Simulation summary

ordered W₀.₈Mo₀.₂N (space group P6̄m2); HSE; formation energy -0.1 eV per atom
SrCu2Ga (space group R-3m); r²SCAN; formation energy -0.3 eV per atom
BaCa₂La (space group P4/mmm); BLYP (remark: doubtful: it relaxed to a cell whose proportions differ from the given one's by over 8%); formation energy 0.0 eV per atom
AlB2 (space group P6/mmm); r²SCAN; formation energy 0.0 eV per atom [expt.: formation enthalpy = -67 kJ/mol (hexagonal)]
BaGa₅ (space group P6/mmm); r²SCAN; formation energy -0.3 eV per atom
BiCrO₃ (space group R3̄c); HSE (remark: not the ground state); formation energy -1.7 eV per atom
TaMo₂SiC₄ (space group P3m1); LAK; formation energy 0.1 eV per atom
CsMgSbCl₆ (space group P312); GGA-PBEsol; formation energy -1.5 eV per atom
Sc₄Sb₃Se (space group Cmmm); GGA-PBEsol; formation energy -1.2 eV per atom
Pb₂Cd₂SeSTe₂ (space group Pm); r²SCAN; formation energy -0.5 eV per atom
Hf₃NbC₄ (space group Cmmm); GGA-PBEsol; formation energy -0.9 eV per atom
InSbNAs (space group R3m); r²SCAN; formation energy 0.4 eV per atom
Zn₂ScPd₃ (space group P4/mmm); BEEF-vdW; formation energy -0.7 eV per atom
Ag₂ZrSeTe₂ (space group Cmc2₁); PET-OMat-S (machine-learned potential); formation energy -0.5 eV per atom
KScIn₂I₅Cl (space group P1); GGA-PBEsol; formation energy -1.2 eV per atom
Hf₂PtS₄Se₂ (space group C2/m); PET-MAD-S 1.6+D3(BJ) (machine-learned potential); formation energy -1.3 eV per atom
CsRb5Au2Br4 (space group C2/m); GGA-PBEsol; formation energy -1.3 eV per atom
Hf₅SnSe₁₂ (space group F222); r²SCAN; formation energy -1.3 eV per atom
SnPbMg₂SeTe₃ (space group Pm); r2SCAN+rVV10; formation energy -0.7 eV per atom
CsRbH4N2 (space group Pm); MACE-MPA-0+D3(BJ) (machine-learned potential); formation energy -0.5 eV per atom
Sr₃Ca₂ZnN₃Cl₃ (space group Cm); r²SCAN; formation energy -1.6 eV per atom
PdGe (space group P2₁3); rMS-RPBEl; formation energy -0.4 eV per atom
RbBeAs (space group P-6m2); DFT-LDA; formation energy -0.4 eV per atom
InGa2Al2As5 (space group Imm2); DFT-LDA; formation energy -0.3 eV per atom